When a Mo_Hf center in hafnium metal (Hf) (P63/mmc) is calculated with r2SCAN, the magnetic moment on the Mo atom is 0 μB, the Ω_rel is -6.9 Å3 and the minimum Mo-Hf distance is 2.87 angstrom.